Computed values

Formula & Space group & Theory & Formation energy [eV/atom] \\
\hline
Ga₆PAs₃Sb₂ & #156 & r2SCAN & -0.33 \\
BeHg₂Te₃ & #36 & r2SCAN & -0.27 \\
BaZn₂O₃ & #71 & MS0 & -1.91 \\
KNaCu₂Br₄ & #23 & vdW-DF3-opt2 & -1.12 \\
Cu₂CdIn₂Se₃S₂ & #8 & HSE06 & -0.63 \\
AuInSn₂ & #99 & PBEsol & -0.07 \\
YRhPtZn & #216 & PBEsol & -0.70 \\
RbScIn2Cl6 & R3 & HSE06 & -1.72 \\